Q: What does r²SCAN give for NiGa (Pm-3m) (on the lattice of RuGa)?
A: The net magnetic moment μ is 0.00 Bohr magnetons per atom.

Q: What does r²SCAN give for FeAg3 (Pm-3m) (remark: not the ground state)?
A: The net magnetic moment μ is 0.78 Bohr magnetons per atom.

Task: estimate the LDA result for ordered Ti0.5Zr0.5Ni (Fm-3m) (fixed TiNi2Al cell).
Answer: net magnetic moment μ 0.00 Bohr magnetons per atom

Q: What does PBEsol give for NaTiSe2 (R-3m)?
A: The net magnetic moment μ is 0.12 Bohr magnetons per atom.

Q: What does r²SCAN give for VWSi (F-43m)?
A: The net magnetic moment μ is 0.38 Bohr magnetons per atom.

Task: estimate the PBEsol result for TiAl (P-6m2) (SL with (m, n) = (1, 1)).
Answer: net magnetic moment μ 0.04 Bohr magnetons per atom

Q: What does WC give for TiTaCu2 (P4/mmm)?
A: The net magnetic moment μ is 0.10 Bohr magnetons per atom.

Task: estimate the LDA result for TaCo3 (Pm-3m) (on the lattice of TaIr3).
Answer: net magnetic moment μ 0.45 Bohr magnetons per atom

Q: What does RPBE give for B2 CoGa (fixed CoAl cell)?
A: The net magnetic moment μ is 0.06 Bohr magnetons per atom.

Q: What does WC give for TaVCN (P3m1) (on the lattice of TaNbCN)?
A: The net magnetic moment μ is 0.23 Bohr magnetons per atom.

Q: What does PBEsol give for ScNiSb (F-43m) (fixed LuNiSb cell)?
A: The net magnetic moment μ is 0.00 Bohr magnetons per atom.

Task: estimate the PW91 result for TiNiSn (F-43m) (on the lattice of HfNiSn).
Answer: net magnetic moment μ 0.00 Bohr magnetons per atom

Q: What does PBEsol give for RuAlN2 (P-4m2)?
A: The net magnetic moment μ is 0.14 Bohr magnetons per atom.

Task: estimate the PBE result for antiperovskite Ni3InN (fixed Ni3CdN cell).
Answer: net magnetic moment μ 0.00 Bohr magnetons per atom

Task: estimate the LDA result for VZr2N3 (I4/mmm) (fixed HfZr2N3 cell).
Answer: net magnetic moment μ 0.14 Bohr magnetons per atom

Q: What does r²SCAN give for RhPtCu2 (P4/mmm)?
A: The net magnetic moment μ is 0.36 Bohr magnetons per atom.

Task: estimate the AM05 result for CaNiF3 (Pm-3m).
Answer: net magnetic moment μ 0.24 Bohr magnetons per atom

Q: What does PBEsol give for TiNiGe (F-43m) (fixed TiNiSb cell)?
A: The net magnetic moment μ is 0.00 Bohr magnetons per atom.

Q: What does PBE give for NiRhAl2 (P4/mmm) (fixed TiRhAl2 cell)?
A: The net magnetic moment μ is 0.00 Bohr magnetons per atom.

Task: estimate the PBE result for TiAgCu2 (I-4m2) (fixed TiAgAl2 cell).
Answer: net magnetic moment μ 0.20 Bohr magnetons per atom

Task: estimate the r²SCAN result for Co3NiAl4 (Im-3m).
Answer: net magnetic moment μ 0.21 Bohr magnetons per atom

Q: What does PBEsol give for HfNi2Al (Fm-3m) (fixed HfPd2Al cell)?
A: The net magnetic moment μ is 0.00 Bohr magnetons per atom.

Q: What does r²SCAN give for Ba2RuTaO6 (Fm-3m)?
A: The net magnetic moment μ is 0.10 Bohr magnetons per atom.

Task: estimate the PBE result for CoAl (P4/mmm) (fixed TiAl cell).
Answer: net magnetic moment μ 0.39 Bohr magnetons per atom